Calculated properties

Crystal; Symmetry; System; Theory; Remark; Result
rhombohedral DyOF; -; -; DFT-r2SCAN; -; V/N 13.1 Å3/atom
LiCoAs; P-62m; -; DFT-r2SCAN; -; "crystallographic density Dx 5.89 g/cm^3; energy relative to the most stable decomposition products 96 meV atom⁻¹; crystal binding energy relative to isolated atoms 3.43 eV per atom; DOS at the Fermi level 0.41 per eV per atom"
NaNbSi2O7·3H2O; Cc, #9; -; DFT-HSE06; -; theoretical band-gap energy 5.43 eV
Zr3SiO8; I-42m, #121; -; DFT-r2SCAN; -; "electronic contribution to the dielectric constant 4.62; min. optical phonon freq. (Γ point) 131 1/cm; max. Gamma-point phonon frequency (incl. LO/TO splitting) 926 1/cm"
Rb2Ga12Se13; Amm2; -; DFT-HSE06; -; theoretical direct band gap 0.82 eV
CsY(CO3)2; R-3m; -; HSE06, of the electrons alone, at long wavelengths; -; "birefringence 0.172; optical refractive index 1.576"
Cu2RbBr3; Cmcm, #63; -; r2SCAN+rVV10; without LO-TO splitting; highest optical phonon frequency at Γ 218 1/cm
LaLuAl2O6; Pmn21; -; DFT-r2SCAN; -; formation enthalpy -3.57 eV per atom
Ta2TiGe2; P4/mbm, #127; -; DFT-r2SCAN; -; theoretical band-gap energy 0.00 eV
Ga2ZnSe4; C2/m, #12; -; HSE06+D3; -; formation enthalpy -0.69 eV per atom
RhAsS; P213, #198; temperature: 300; DFT-r2SCAN; -; "max. principal κL (300 K, BTE, r2SCAN) 29.11 W/(m K); lowest directional κL at 300 K (r2SCAN, phonon BTE) 29.11 W/(m K); lattice thermal conductivity anisotropy ratio κ_max/κ_min at 300 K (BTE, r2SCAN) 1.00; average LTC at 300 K excluding isotope scattering, from r2SCAN Boltzmann transport calculations 29.20 W/(m K); ⟨Γ/ω⟩ (phonon BTE, r2SCAN, 300 K) 0.3 %; wave-like tunneling fraction of the lattice thermal conductivity at 300 K from the Boltzmann transport equation with r2SCAN 0.0 %"
BeW2B; Amm2, #38; -; time-dependent LDA; -; energy of the dominant peak in the electron energy-loss spectrum from time-dependent DFT 25.6 eV
MnNaSb; P4/nmm, #129; -; mBJ; -; theoretical mBJ band gap 0.69 eV
NiHoB4; I4/mmm, #139; -; DFT-r2SCAN; -; V/N 9.9 Å3/atom
K6NaAuSe3; P63mc; -; r2SCAN+rVV10; -; theoretical band-gap energy 2.32 eV
SnBa3O; Imma, #74; -; DFT-HSE06; -; magnetic moment per atom 0.00 μB/atom
Sb(OH)F2; Cc; -; DFT-r2SCAN; -; magnetic moment per atom 0.00 μB/atom
Nb2MgO4; Pmma, #51; -; DFT-r2SCAN; -; V/N 11.1 Å3/atom
AlKF4; Amm2, #38; -; DFT-HSE06; -; theoretical band-gap energy 9.36 eV
LuRbF4; Cmcm, #63; -; DFT-r2SCAN; -; formation enthalpy -3.90 eV per atom
Al2NiSc; Cmcm, #63; -; PBEsol, Reuss's bound at 300 K; -; bulk modulus in the Reuss approximation at 300 K calculated with the PBEsol functional 108 GPa
KCO2(NO3); P1; -; DFT-r2SCAN; -; V/N 16.0 Å3/atom
Pt6CsP2; I4/mmm, #139; -; r2SCAN, from the Fermi surface; -; average plasma frequency 3.29 eV
RbBi2F7; Pmmn; -; DFT-r2SCAN; -; V/N 18.0 Å3/atom